Calculated properties

PBEsol predicts that the strontium zirconium tin oxide Sr2ZrSnO6 (P4/m) has an average electron effective mass of 0.45 m_e. PBE gives the indium gallium arsenide In2GaAs3 (Cm) (atomic ordering with Cm symmetry) a formation energy of -0.26 eV atom⁻¹. r2SCAN predicts that LiPF6 (R-3) has a V/N of 10.5 Å3/atom. HSE06 gives a sheet of MoO3 (+0.75% biaxial strain in its plane) an electron affinity (EA) of 6.59 eV. PBE predicts that SnGe9Si6 (P3m1) (-1.2% biaxial strain in the (0001) plane) has a V/N of 22.8 Å3/atom. PBEsol predicts that Hf2NbVO8 (Cmm2) (-3% uniaxial strain along [100]) has a d_max from O to its first coordination shell of 2.133 angstrom and an average transverse strain of 0.527 %. LDA predicts that 1T-TiSe2 (P-3m1) (remark: without LO-TO splitting) has a highest phonon wavenumber at q = 0 (without LO–TO splitting) of 315 cm^-1. PBEsol gives Zn2HgSeTe2 (I-4m2) (in the unit cell of Cd2HgSeTe2) a Hill-averaged shear modulus GH of 18.19 GPa, a polycrystalline Young's modulus (Hill) of 43.65 GPa, a c11 of 50.37 GPa, a c12 of 7.04 GPa, a c13 of 15.54 GPa and a c33 of 41.10 GPa. PBEsol predicts that a two-dimensional (2D) nanosheet of Ge2Sb2S5 has a computed direct gap Eg,dir of 0.616 eV. LDA gives the indium gallium aluminum oxide In2GaAlO6 (P-6m2) a lowest zone-center optical phonon frequency (negative if imaginary) of 89.40 cm^-1. PBE+U+D3(BJ) predicts that the silver sodium oxide AgNa3O2 (R-3m) (remark: doubtful) has a directionally averaged hole effective mass (harmonic mean) of 2.935 m_e. r2SCAN gives BaLiAgGeSe4 (I-4) (uniaxial ε_[001] = +3%, ε⊥ = 0) (remark: doubtful) an ε∞ (isotropic average) of 5.841 and a directionally averaged long-wavelength refractive index of 2.417. PBEsol+SOC predicts that Al3PAs2 (Imm2) (+1% uniaxial strain along [010]) has a directionally averaged hole effective mass (harmonic mean) of 0.274 m_e. PBEsol gives Ga2AlP2As (P3m1) (remark: without LO-TO splitting) a highest phonon wavenumber at q = 0 (without LO–TO splitting) of 425 cm^-1. r2SCAN predicts that Hf3Zr2TiN6 (C2/m) (+2.4% uniaxial strain along [001]) has a cell parameter a of 10.00 angstrom, a lattice constant b of 4.484 angstrom, a lattice parameter c of 6.548 angstrom, a mass density of 10.16 g cm⁻³, an average nearest-neighbor distance of 2.222 angstrom and a minimum distance from Hf to its nearest neighbors of 2.199 angstrom. PBEsol predicts that Mn6AuAlC2 (P4/mmm) (on the lattice of Mn6CuAlC2) has a magnetic moment per atom of 1.00 μB per atom. PBEsol gives ordered Hf0.25Zr0.75O2 (C2/m) a formation energy of -3.49 eV atom⁻¹. GFN1-xTB (tight binding) gives In4P2AsSb (R3m) (-0.8% biaxial strain in the (0001) plane) an energy relative to the unstrained structure of 1.066 meV atom⁻¹ and an average in-plane stress (tensile positive) of -0.730 GPa. PBE0@PBE gives the tungsten selenide WSe2 (R3m) (in the unit cell of WS2) a computed direct gap Eg,dir of 2.775 eV. In the lab, unstrained WSe2 (2H, P63/mmc) shows a smallest direct gap of 1.78 eV (single crystal, 117 K, A exciton series limit, n = 2 to 5, thickness above 200 nm, exciton absorption series). SevenNet-0 (machine-learned potential) gives Pb2TiNbO6 (P4/mmm) a V/N of 13.2 Å3/atom. ADP (force field) predicts that ZrNb7 (P2/m) has a lowest zone-center optical phonon frequency (negative if imaginary) of 71.69 cm^-1. PBEsol gives ordered CdS0.5Se0.5 (P-4m2) ((001) in-plane biaxial strain of +1.5%) a lowest zone-center optical phonon frequency (negative if imaginary) of 47.25 cm^-1. PBE gives the tin iron niobium oxide Sn2FeNbO6 (P4/mmm) (remark: doubtful) a V/N of 12.9 Å3/atom. PBEsol gives Zn6MoWN8 (Pm) (+0.5% biaxial strain in the (010) plane) a directionally averaged hole effective mass (harmonic mean) of 1.412 m_e, an energy relative to the unstrained structure of 0.432 meV atom⁻¹ and an average in-plane stress (tensile positive) of 1.266 GPa.